[PET-OMat-S (machine-learned potential)] V-Cu-In compound VCuIn (P4/nmm, #129): cell volume per atom = 15.7 Å³/atom
[PBEsol] ordered RuCoCuAl0.5Ga0.5 (P4mm, #99), superlattice, 2/2 stacking: density ρ = 9.339 g/cc, average nearest-neighbour interatomic distance = 2.478 Å, lattice parameter along the a axis = 2.920 Å, c lattice constant = 22.69 Å, average distance d_avg from Al to the 14 nearest atoms = 2.675 Å, average distance d_avg from Ga to the 14 nearest atoms = 2.675 Å
[HLE17] ZrSeHI, sheet, two layers, parallel, Se over H (remark: doubtful): electron affinity = 4.00 eV
[LDA] HfTiCu3 (P4mm), 1 + 1 superlattice (remark: doubtful: it includes the strain energy of another functional's geometry): E_f = -0.12 eV per atom
[r²SCAN] ordered Sn0.5Ge0.5S2 (I-4, #82), superlattice, 1/1 stacking: hole effective mass (harmonic mean over directions) = 0.670 m₀, Hill shear modulus = 11.61 GPa, modulus of elasticity (Hill average) = 29.03 GPa, isotropic Poisson ratio (VRH) = 0.251, speed of sound (longitudinal, polycrystalline) = 3.225 km s⁻¹, S-wave velocity of the polycrystalline material = 1.861 km s⁻¹
[PBEsol] Ti-Al-Sn compound Ti6AlSn (P-3m1, #164), superlattice, 2/2 stacking: near-Fermi-level density of states (DOS, window half-width ≈ 0.4 eV) = 1.095 states/eV per atom
[RPA@r2SCAN] zirconium carbide (Zr2C) (P-3m1, #164): E_f = -0.68 eV per atom
[r²SCAN] strontium zirconium nitride (SrZrN2) (R-3m, #166): E_f = -1.61 eV per atom